First-principles data

- the reaction MoCp(CO)2(NO)(g) + 5/2 CH3OH(g) → Mo(s) + CpH(g) + 9/2 HCHO(g) + NO(g): rev-vdW-DF2 (remark: this method missed its lab check, putting depositions too far uphill) electronic reaction energy 6.02 eV, reaction free energy with each gas at 1 bar (200 °C) 3.48 eV, reaction free energy with each gas at 1 bar (300 °C) 3.05 eV, reaction free energy with each gas at 1 bar (400 °C) 2.62 eV
- reaction Rh(acac)3(g) + 9 HCHO(g) → Rh(s) + 9/2 C2H4(g) + 15 CO(g) + 21/2 H2(g), acac: acetylacetonate: optB88-vdW//rev-vdW-DF2 (remark: this method missed its lab check, putting depositions too far uphill) electronic reaction energy 13.40 eV, reaction free energy with each gas at 1 bar (200 °C) -2.87 eV, reaction free energy with each gas at 1 bar (300 °C) -5.70 eV, reaction free energy with each gas at 1 bar (400 °C) -8.53 eV
- reaction Ru(EtCp)(dmpd)(g) + 28 N2O(g) → Ru(s) + 14 CO2(g) + 10 H2(g) + 28 N2(g), dmpd: 2,4-dimethylpentadienyl: r²SCAN+rVV10//rev-vdW-DF2 (remark: this method missed its lab check, putting depositions too far uphill) electronic reaction energy -64.37 eV, reaction free energy with each gas at 1 bar (200 °C) -82.71 eV, reaction free energy with each gas at 1 bar (300 °C) -85.90 eV, reaction free energy with each gas at 1 bar (400 °C) -89.17 eV